{"formula": "NbSiAs", "sg": "P4/nmm, #129", "xc": "r²SCAN", "average Bader volume of Nb [Å³]": 13.6, "average Bader volume of Si [Å³]": 15.3, "average Bader volume of As [Å³]": 19.7}
{"formula": "NaPdGaO₄", "sg": "Imma, #74", "xc": "HSE", "calculated smallest direct gap [eV]": 3.10, "calculated band gap in the presence of spin-orbit coupling [eV]": 2.67}
{"formula": "Sc₂Au₄ZnIn", "sg": "R3̄m, #166", "xc": "r²SCAN", "density of electronic states at εF [per eV per atom]": 0.44}
{"formula": "Ba₂HgO₂At₂", "sg": "C2/m, #12", "xc": "HSE", "calculated Eg [eV]": 3.48}
{"formula": "RbPbAlTe₃", "sg": "Cmcm, #63", "xc": "r2SCAN+rVV10", "Vzz at the Al nucleus [×10²¹ V/m²]": -2.45, "EFG asymmetry (Al)": 0.40, "magnitude of the Al quadrupole coupling constant [MHz]": 8.67, "highest pure quadrupole resonance frequency of aluminum [MHz]": 2.53}
{"formula": "C₈H₈BiCl₃N₄", "sg": "P1̄, #2", "xc": "r2SCAN+rVV10 shifted to the HSE06 gap", "direct absorption onset at α = 1 μm⁻¹ [eV]": 3.94, "calculated absorption edge offset above Eg [eV]": 0.26, "direct absorption onset at α = 10 μm⁻¹ [eV]": 4.76, "direct contribution to the absorption coefficient at 589 nm [per μm]": 0.00, "ideal solar cell efficiency η (thickness L = 0.5 μm, direct absorption) [%]": 0.1}
{"formula": "BiGa₂O₂(AsO₄)", "sg": "C2/c, #15", "xc": "r²SCAN", "conduction-band effective mass along c [mₑ]": 0.42, "electron effective mass along b [mₑ]": 0.52, "electron effective mass m* parallel to the reciprocal axis a* [mₑ]": 0.86}
{"formula": "Mn₂O(BO₃)", "sg": "P2₁/c, #14", "xc": "r2SCAN+U", "average Bader volume of Mn [Å³]": 9.1, "average Bader volume of B [Å³]": 1.6, "average Bader volume of O [Å³]": 13.1}
{"formula": "Hf₄RhAu", "sg": "P4/mmm, #123", "xc": "r²SCAN", "dNN(Hf–Rh) [Å]": 2.82, "dNN(Hf–Au) [Å]": 2.97}
{"formula": "Sc4RuPd", "sg": "P4/mmm", "xc": "r²SCAN", "calculated Eg [eV]": 0.00}
{"formula": "BaPtSnSi₂", "sg": "I4mm, #107", "xc": "r²SCAN", "reflectivity (450 nm) [%]": 52, "reflectivity (550 nm) [%]": 50, "reflectivity (633 nm) [%]": 47, "reflectivity (650 nm) [%]": 47}
{"formula": "Sc(SeO₃)Br", "sg": "Pnma, #62", "xc": "HSE", "calculated Eg [eV]": 4.82}
{"formula": "K₂F₃", "sg": "Imma, #74", "xc": "r²SCAN", "occupation n_3p per K atom": 6.0, "centroid of the occupied K 3p PDOS (E_VBM = 0) [eV]": -10.03, "occupation n_2p per F atom": 5.6, "centroid of the occupied F 2p PDOS (E_VBM = 0) [eV]": -1.55}
{"formula": "Y₂ZrCo", "sg": "Pnma, #62", "xc": "r²SCAN", "formation energy [eV per atom]": -0.02}
{"formula": "orthorhombic CoTe₂", "sg": "Pnnm, #58", "xc": "r²SCAN", "ε2^inter(0.5 eV)": 46, "ε2^inter(0.75 eV)": 32, "ε2^inter(1 eV)": 20, "ε2^inter(1.25 eV)": 15, "ε2^inter(1.5 eV)": 14, "ε2^inter(2 eV)": 18}
{"formula": "Ca₃MgCu₂", "sg": "C2/m, #12", "xc": "r²SCAN", "reflectivity (450 nm) [%]": 62, "reflectivity (550 nm) [%]": 70, "reflectivity (633 nm) [%]": 71, "reflectivity (650 nm) [%]": 72}